LiNiInF6 (lithium nickel indium fluoride) [No. 102] was studied in r2SCAN+U, where its electron occupation of the 2p subshell per fluorine atom equals 5.7 and its barycentre of the filled part of the F 2p band referenced to the valence band edge Ev equals -2.64 eV.
intermetallic BaAgAu2Zn2 [No. 164] was studied in r2SCAN, where its theoretical Eg^SOC equals 0.00 eV.
Within r2SCAN, intermetallic Y5Fe2Au [No. 140] is found to have a m(Fe) of 2.42 Bohr magnetons.
Pd5Se (palladium selenide) [No. 65] was studied in r2SCAN (remark: metallic, and in good metals electrons carry most of the heat), where its B/G equals 6.64, its longitudinal acoustic velocity equals 4.20 km s⁻¹, its transverse speed of sound equals 1.49 km s⁻¹, its Debye-averaged speed of sound equals 1.69 km s⁻¹, its T_Debye equals 202 K and its κ_min equals 0.65 W/mK.
LuTc2 Laves phase was studied in r2SCAN, where its mean atomic volume equals 17.6 Å³ per atom.
Within r2SCAN, suolunite (Ca2Si2O5(OH)2·H2O) [No. 43] is found to have a second-order elastic constant C11 of 107 GPa, a second-order elastic constant C12 of 22.0 GPa, a second-order elastic constant C13 of 35.9 GPa, a second-order elastic constant C22 of 125 GPa, a second-order elastic constant C23 of 58.9 GPa and a second-order elastic constant C33 of 130 GPa.
Ba2HPaS5 [No. 36] was studied in r2SCAN+rVV10 shifted to the HSE06 gap, where its a-axis refractive index at 589 nm equals 2.57, its refractive index along the b axis at 589 nm equals 2.63 and its refractive index n in the crystallographic c direction at λ = 589 nm equals 2.37.
K3SiH7 [C2/m] was studied in r2SCAN, where its average QTAIM charge of K equals 0.81 e, its average QTAIM charge of Si equals 2.80 e and its average QTAIM charge of H equals -0.75 e.
intermetallic BaAgAl [No. 14] was studied in r2SCAN, where its N(EF) equals 0.37 per eV per atom.
intermetallic BaMg2Ga [No. 129] was studied in r2SCAN, where its imaginary dielectric function ε2 (interband only) at 0.5 eV equals 21, its imaginary dielectric function ε2 (interband only) at 0.75 eV equals 29, its imaginary dielectric function ε2 (interband only) at 1 eV equals 48, its imaginary dielectric function ε2 (interband only) at 1.25 eV equals 29, its imaginary dielectric function ε2 (interband only) at 1.5 eV equals 31 and its imaginary dielectric function ε2 (interband only) at 2 eV equals 20.
Within r2SCAN+rVV10, Y5Zn2Te2 [Cmcm] is found to have an E_form of -0.90 eV per atom.
SiP2Se6 [R3] was studied in r2SCAN+rVV10 shifted to the HSE06 gap, where its n∞ equals 2.94, its electronic part of the relative permittivity (εel) equals 8.65, its real part of the complex refractive index at 589 nm equals 3.48, its long-wavelength refractive-index anisotropy equals 0.619, its 589 nm birefringence equals 0.985 and its direct absorption onset at α = 1 μm⁻¹ equals 2.00 eV.
intermetallic Ca5Cu2Cd [No. 140] was studied in r2SCAN, where its average QTAIM charge of Ca equals 1.23 e, its average QTAIM charge of Cu equals -1.74 e and its average QTAIM charge of Cd equals -2.69 e.
LaRuGeF [P4/nmm] was studied in r2SCAN, where its shear modulus equals 52.1 GPa, its Young modulus equals 134 GPa, its Poisson's ratio ν equals 0.29, its calculated density equals 7.58 g/cm^3, its hydrostatic bulk modulus equals 103 GPa and its AU equals 0.43.
Within r2SCAN, ordered NbAs0.5P0.5 [No. 44] is found to have a maximum ρλ over the transport axes of 222 ×10⁻¹⁶ Ω m².
Within r2SCAN, YbIn2 [P63/mmc] is found to have an absorption cross section per particle volume (C_abs/V) for a small sphere immersed in water, 400 to 700 nm of 9.9 μm²/μm³ and an absorption cross section per particle volume (C_abs/V) for a small sphere immersed in water, 700 to 1350 nm of 3.4 μm²/μm³.